{"compound": "interstitial S at the asymmetric 52.2° grain boundary (3 -4 0)/(2 -11 10) (Σ75) in bcc Mo", "system": "site ranked 31 of 93 from the most stable by a learned potential, 0.67 solute atoms per nm²", "method": "r2SCAN meta-GGA", "remark": "not checked against measurements; the solute changed the boundary's structure", "energy change on moving the solute from its most stable site in bulk Mo to this site (negative if bound) [eV]": -1.52}